Computed values

r²SCAN predicts that enargite-type Cu3PSe4 ((001) biaxial strain, ε = -2%) has a first-shell Cu bond distance (max.) of 2.406 Å and a strain along the (001) plane normal of 1.201 %.